Simulation summary

* a-In–Ga–Zn–O with cation ratio In:Ga:Zn = 2:3:1, O atom (of a hydroxyl; neighbours Ga at 1.90 Å (which has 4 O), In at 2.24 Å (6 O), In at 2.57 Å (4 O); H at 0.989 Å; 0.99 Å from the defect) at interstitial H (charge -1; as a hydroxyl; nearest metals Ga at 2.4 Å, Ga at 2.8 Å, Zn at 2.8 Å, In at 2.9 Å and In at 3.1 Å): LAK ΔSCF on r2SCAN geometries (remark: a learned potential made the glass; it may ionize in a larger cell; metals trap two of the electrons, and in HSE06 such forms are almost never as stable as charge +1; includes a lasting rearrangement of the glass; without the cell's charged background, about 0.2 eV higher per unit of positive charge) core-level O 1s binding-energy shift (relative to its element's mean in the defect-free film) 1.67 eV
* Al-P co-doped m-Hf$_{0.5}$Zr$_{0.5}$O$_{2}$ (P21/c), 3.12 cat% Al and 3.12 cat% P, stress-free, one quasi-random Hf15Zr15AlPO64 cell: r2SCAN+rVV10 effective coordination number of Al 5.6, mean bond length of Al 1.950 Å, effective coordination number of Hf 6.5, mean bond length of Hf 2.117 Å, effective coordination number of Zr 6.5, mean bond length of Zr 2.131 Å
* As DB (neighbors: 2 Ga, 1 Al) near the Al$_{2}$O$_{3}$/GaAs(001) interface (As-terminated GaAs), 1.0 Å into the GaAs from interface 2, the lower As-terminated (001) face of GaAs against Al2O3, total charge 0, reaction: As-H + HF → As-F + H2: HISS (remark: one path at one site in one model; an end point may not be fully relaxed; not checked against measurements) reaction energy from separated reactants to separated products -0.30 eV
* bare monoclinic HfO2(001), surface Hf atom (bonded to 6 O, and to C of the adsorbate; 0.8 Å below the adsorbate-free surface's top heavy atom) beside reacted AlEt3 (split into C4H10Al (on Hf and O) and C2H5 (on Hf)), coverage 0.95 per nm²: r2SCAN+rVV10 (remark: the surface is metastable, as it has a lower form; other products may be lower) shortest bond length Hf-O 2.02 Å, longest bond length Hf-O 2.43 Å, bond length Hf-C (to the adsorbate) 2.60 Å
* wurtzite aluminum nitride, O atom occupying a N lattice site paired with an O atom occupying a N lattice site (O$_\text{N}$–O$_\text{N}$), charge +1, spin 1/2, about Cs symmetry, nucleus: Al with 4 N at 1.88 to 1.90 Å, 3.12 Å from the atom with the most spin: PBEsol on HSE06 geometries (remark: this charge is never the stable one; the isotropic part lacks core polarization) isotropic ²⁷Al hyperfine coupling a 28.0 MHz, axial ²⁷Al hyperfine coupling b (A∥ = a + 2b) 1.37 MHz
* ordered Hf$_{0.5}$Zr$_{0.5}$O$_{2}$ in Pc, Ga atom occupying a Hf lattice site paired with a Ti atom occupying a Hf lattice site (Ga$_\text{Hf}$–Ti$_\text{Hf}$), polar orthorhombic phase, Hf and Zr in alternate (001) planes, charge 0, spin 1/2, about C1 symmetry, nucleus: Ga with 4 O at 1.90 to 1.97 Å, part of the defect, 2.81 Å from the atom with the most spin: PBEsol on HSE06 geometries (remark: a lower, rearranged state exists; the isotropic part lacks core polarization) isotropic ⁶⁹Ga hyperfine coupling a -7.64 MHz, axial ⁶⁹Ga hyperfine coupling b (A∥ = a + 2b) 0.40 MHz
* silicon carbide in F$\bar{4}$3m, N_i at the Si core of the Lomer edge dislocation, Burgers vector 1/2⟨110⟩, line along ⟨110⟩, glide plane (001), core structure: 5/7 ring, one defect per 12.3 Å of line: HSE06 on r2SCAN geometries (remark: the same calculation in r2SCAN missed its lab check in Si; may be much too strong, as the cell's other dislocations add to the shear; the crystal between the cell's cores is strongly sheared) binding energy to the dislocation (positive if they attract, Fermi level 0.34 eV above the valence band) 4.36 eV, binding energy to the dislocation (positive if they attract, Fermi level 2.18 eV above the valence band) 4.34 eV
* BN in F-43m, recoiling B atom, bonded to 4 N, 184-atom cell at 0 K, kicked along [0.27 -0.77 1], 48° from pointing at a bonded neighbour, on a line that passes 0.6 Å from the B atom 2.5 Å ahead, one trajectory after a recoil of 117 eV: r2SCAN molecular dynamics distance of the struck atom from its site (at 1.98 fs) 0.89 Å, distance of the struck atom from its site (at 2.99 fs) 1.33 Å, distance of the struck atom from its site (at 4.57 fs) 1.97 Å, distance of the struck atom from its site (at 6.99 fs) 2.76 Å, distance of the struck atom from its site (at 10.09 fs) 3.69 Å, distance of the struck atom from its site (at 15.13 fs) 4.77 Å
* tantalum nitride(10$\bar{1}$0) surface in P$\bar{6}$2m, ε-phase structure, 18.0 Å slab, with a stepped cut in a cell of 2.91 × 10.40 Å, on one of the slab's two faces, for the outermost Ta atom: DFT-r2SCAN (remark: r2SCAN probably overstates the clean faces' magnetism; may depend on the slab's thickness) Bader charge 1.65 e, shortest Ta-N distance 2.088 Å
* the gas-phase protolysis Al(CH3CH(CH3)O)(CH3)I + HI → Al(CH3CH(CH3)O)I2 + CH4: ωB97M-V//ωB97X-D3(BJ) Eckart tunneling factor at the highest transition state (100 °C) 1.5, Eckart tunneling factor at the highest transition state (200 °C) 1.3, Eckart tunneling factor at the highest transition state (300 °C) 1.2, Eckart tunneling factor at the highest transition state (400 °C) 1.1
* Ga-Zn-O in the amorphous phase (Ga:Zn at. ratio 5:1), Ga atom (bonded to 5 O at 1.88 to 1.98 Å), defect-free, quenched sample 3: HSE06 on r2SCAN geometries (remark: such values missed their lab check; a learned potential made the glass) quadrupole coupling C_Q of ⁷¹Ga 25.2 MHz
* clean α-Al$_{2}$O$_{3}$(0001) surface, surface O atom (bonded to 3 Al, and to Ti of the adsorbate; 0.1 Å below the adsorbate-free surface's top heavy atom; one of 3 alike) beside intact adsorbed Ti(OMe)4, coverage 0.73 per nm²: r2SCAN on r2SCAN+rVV10 geometries Bader charge of O (ground state) -1.58 e, Bader charge of O (with the core hole, counting its charge) -0.93 e, range of the initial-state O 1s shifts over the like atoms (highest less lowest) 0.22 eV